crystal, case, theory, remark, energy of the substitutional Mg above the most stable state of Mg there [eV], energy of the pair of substitutional Mg and a vacancy on Mo sites above the most stable state of Mg there [eV], energy of the Mg interstitial or interstitialcy above the most stable state of Mg there [eV]
Mg diffusion along the coincidence interface of Mo(001) with TiN(001), "8:9 surface unit cells, twist angle 45°, in-plane strain in TiN of -0.7% and -0.7%", PBEsol, the same calculation in r2SCAN missed its lab check; an idealized interface, 0.00, 0.57, 1.74